| Formula | Symmetry | Case | Method | Remark | Result |
|---|---|---|---|---|---|
| tetragonal YAu2GaAl | P4/nmm | neutral Y vacancy defect (v_Y), 30-site supercell | DFT (LDA) | - | density of states N(E) averaged over approximately E_F ± 0.4 eV 0.454 states/eV per atom |
| tetragonal ZrTa4C5 | I4/mmm | neutral Ta vacancy defect (v_Ta) (site 1 of 2), 50-site supercell | r2SCAN-L | - | density of states N(E) averaged over approximately E_F ± 0.4 eV 0.270 states/eV per atom |
| Hf7TiC8 | P4/mmm | - | v2-sregTM | - | density of states N(E) averaged over approximately E_F ± 0.4 eV 0.141 states/eV per atom |
| SrIrRhO6 | P312 | - | rev-vdW-DF2 | - | density of states N(E) averaged over approximately E_F ± 0.4 eV 0.690 states/eV per atom; spin polarization ratio near the Fermi energy 8.11 %; maximum spin magnetic moment on a single atom 0.702 μB |
| Sc2AsO | R-3m | Cl substituting for O, 25% Cl | DFT-HSE06 | - | density of states N(E) averaged over approximately E_F ± 0.4 eV 0.310 states/eV per atom |
| monoclinic Mg2PdAu6 | C2/m | Cd-on-Mg substitution (Cd_Mg), 1 out of 8 | DFT-HSE06 | - | density of states N(E) averaged over approximately E_F ± 0.4 eV 0.244 states/eV per atom |
| monoclinic Ba5TaN4F2 | Cm | S-on-N substitution (S_N) (4-fold site), 1 out of 12 | DFT-r2SCAN | - | density of states N(E) averaged over approximately E_F ± 0.4 eV 0.225 states/eV per atom |
| hexagonal Y6PtIn2 | P-62m | - | r2SCAN+SOC | - | density of states N(E) averaged over approximately E_F ± 0.4 eV 1.222 states/eV per atom |
| Ta4FePt | P4/mcc | - | r2SCAN+rVV10 | - | density of states N(E) averaged over approximately E_F ± 0.4 eV 0.857 states/eV per atom |
| Nb2W2S5Se3 | P1 | - | r2SCAN+SOC | - | density of states N(E) averaged over approximately E_F ± 0.4 eV 0.365 states/eV per atom |
| rhombohedral InGa3As3Sb | R3m | neutral Sb vacancy defect (v_Sb), 32-site supercell | DFT (LDA) | - | density of states N(E) averaged over approximately E_F ± 0.4 eV 0.145 states/eV per atom |
| trigonal Zr8Ga4CN3 | P-3m1 | neutral N vacancy defect (v_N) (site 2 of 2), 48-site supercell | DFT-PBEsol | - | density of states N(E) averaged over approximately E_F ± 0.4 eV 0.430 states/eV per atom |
| Cr5MoGe2 | P-4m2 | - | OFR2 | - | density of states N(E) averaged over approximately E_F ± 0.4 eV 0.751 states/eV per atom |
| monoclinic Ir3PtGe4 | Pm | Ru-on-Ir substitution (Ru_Ir) (site 1 of 3), 1 out of 12 | DFT-PBEsol | - | density of states N(E) averaged over approximately E_F ± 0.4 eV 0.411 states/eV per atom |
| triclinic Ga3BNAs3 | P1 | - | HISS | - | density of states N(E) averaged over approximately E_F ± 0.4 eV 0.023 states/eV per atom |
| monoclinic AuCu4 | C2/m | neutral Au-on-Cu antisite defect (Au_Cu), 30-site supercell | vdW-DF-cx | - | density of states N(E) averaged over approximately E_F ± 0.4 eV 0.275 states/eV per atom |
| cubic CaLaPdCu | F-43m | - | DFT-HSE06 | - | density of states N(E) averaged over approximately E_F ± 0.4 eV 0.528 states/eV per atom |
| hexagonal SrZnSn | P6_3/mmc | Mg-on-Zn substitution (Mg_Zn), 1 out of 8 | DFT-r2SCAN | - | density of states N(E) averaged over approximately E_F ± 0.4 eV 0.239 states/eV per atom |
| VSnS4 | P21/c | neutral V vacancy, 24-atom cell | DFT-r2SCAN | - | density of states N(E) averaged over approximately E_F ± 0.4 eV 0.350 states/eV per atom; spin polarization ratio near the Fermi energy 21.24 %; net spin magnetisation per cell 3.201 μB; maximum spin magnetic moment on a single atom 1.961 μB |
| gamma-Ti3O5 | C2/c | Ge substituting for O (site 1 of 3), 1 in 20 | DFT-r2SCAN | doubtful: the average over energy may be far from the value at the Fermi level itself, and can even change the other way | density of states N(E) averaged over approximately E_F ± 0.4 eV 0.610 states/eV per atom |
| CrNi3S4 | P-43m | neutral S vacancy, 32-atom cell | DFT-r2SCAN | - | density of states N(E) averaged over approximately E_F ± 0.4 eV 0.592 states/eV per atom; spin polarization ratio near the Fermi energy -26.43 %; net spin magnetisation per cell 6.628 μB; maximum spin magnetic moment on a single atom 2.213 μB |
| V5Ga2Si | Fmmm | - | HISS | - | density of states N(E) averaged over approximately E_F ± 0.4 eV 0.360 states/eV per atom |
| tetragonal Sc3NbPd12 | P4/mmm | neutral Sc-on-Pd antisite defect (Sc_Pd) (site 1 of 5), 32-site supercell | r2SCAN+D3(BJ)-ATM | - | density of states N(E) averaged over approximately E_F ± 0.4 eV 0.363 states/eV per atom |
| orthorhombic In5Al | Fmmm | - | r2SCAN+SOC | - | density of states N(E) averaged over approximately E_F ± 0.4 eV 0.415 states/eV per atom |
| tetragonal SnGe2 | I-4m2 | - | DFT-PBEsol | - | density of states N(E) averaged over approximately E_F ± 0.4 eV 0.084 states/eV per atom |
| rhombohedral ordered ScAs0.5Sb0.5 | R-3m | Sn-on-Sb substitution (Sn_Sb), 1 out of 7 | DFT (LDA) | - | density of states N(E) averaged over approximately E_F ± 0.4 eV 0.287 states/eV per atom |
| orthorhombic Pd3S | Cmcm | Bi-on-Pd substitution (Bi_Pd) (9-fold site), 1 out of 24 | WC | - | density of states N(E) averaged over approximately E_F ± 0.4 eV 0.550 states/eV per atom |
| Zr2TaS6 | - | ultrathin sheet | rev-vdW-DF2 | doubtful | density of states N(E) averaged over approximately E_F ± 0.4 eV 0.418 states/eV per atom |
| orthorhombic vanadium dioxide | Cmcm | - | DFT-PBEsol | - | density of states N(E) averaged over approximately E_F ± 0.4 eV 0.432 states/eV per atom; spin polarization ratio near the Fermi energy 84.64 %; maximum spin magnetic moment on a single atom 1.348 μB |
| MgLa2Sn8 | Cmmm | - | AM05 | - | density of states N(E) averaged over approximately E_F ± 0.4 eV 0.543 states/eV per atom |
| trigonal SnSi3C2Ge2 | P3m1 | neutral C vacancy defect (v_C) (next to 3 Si and 1 Sn), 32-site supercell | DFT-r2SCAN | - | density of states N(E) averaged over approximately E_F ± 0.4 eV 0.168 states/eV per atom |
| monoclinic Zr3Pt4Si4 | C2/m | - | AM05 | - | density of states N(E) averaged over approximately E_F ± 0.4 eV 0.348 states/eV per atom |